Simulation summary

Formula, Theory, net magnetization [μB/atom]
monazite cerium orthophosphate, AM05, 0.17